trigonal RbLi₂ScAs₂ (#164); r2SCAN; hole effective mass mh* harmonically averaged over directions: 0.517 m₀